Computed values

Within r2SCAN+rVV10, a top Sn atom (originally bonded to 5 O and 1 F) carrying 4 acac (the surface has 4 F fewer) on fluorinated rutile SnO2(110), with 9.3 F per nm² (1.29 nm² cell) (remark: a state may be metastable; crowded by its periodic images; sensitive to the slab's thickness) is found to have a Sn Bader charge of 2.66 e, a sum of the Bader charges of the ligands of -2.46 e, a Δz(Sn), outward positive of 5.92 angstrom and a remaining surface coordination of the Sn atom, ligands excluded of 0.0.